Simulation summary

Calculations on the (100) β-NaFeO2-type magnesium silicon nitride surface with r²SCAN yield an electron affinity χ from a semilocal functional of 0.92 eV and an ionisation potential from a semi-local functional of 5.68 eV.
With GGA-PBEsol, we obtain for Ca7Mg(O2)8 in #1 a crystallographic density Dx of 3.25 g/cm3 and a formation energy ΔEcp relative to the most competing phases of 62 meV/atom.